{"compound": "CdBe4S2Se3", "space_group": "Imm2", "method": "r2SCAN", "calculated bandgap energy [eV]": 2.8}
{"compound": "K₂BaPb₂Te₄", "space_group": "C2/m", "method": "PBEsol", "average K-site bond length (14 nearest neighbors) [Å]": 4.024}
{"compound": "TaNiCo₄", "space_group": "F-43m", "method": "MACE-MPA-0 (machine-learned potential)", "polycrystalline longitudinal sound velocity [km/s]": 5.889, "aggregate shear-wave velocity VS [km/s]": 2.932, "Debye temperature from elastic constants [K]": 427.0}
{"compound": "Y₄Ta₂O₁₁", "space_group": "P-1", "method": "SevenNet-0 (machine-learned potential)", "cell volume per atom [Å³/atom]": 13}